Computed values

compound	symmetry	method	cell volume per atom [Å^3/atom]
Nb2VC2	C2/m	r²SCAN	12.2
Li2MgAl	F-43m, cubic	r²SCAN	18.2
Sr2Bi2ZnTi3O12	C2	r²SCAN	12.5
ordered Cd0.5Zn0.5As2	Pc, monoclinic	r²SCAN	25.3
Ta3Ru2	Cmmm, orthorhombic	r²SCAN	16.1
Ni6GeO8	Fm-3m	r²SCAN+U+rVV10	9.6
Pd4SbAs3	P-6m2	PBEsol	17.9
FeCrRhO4	Imma	r²SCAN+U	10.9